Simulation summary

| formula | space group | system | theory | average volume per atom [A^3/atom] |
|---|---|---|---|---|
| CdSnPAs | Cc, monoclinic | - | DFT (PBEsol) | 26.4 |
| TiTe3 | P2_1/m, monoclinic | P = 4 GPa | HSE06+D3(BJ) | 23.1 |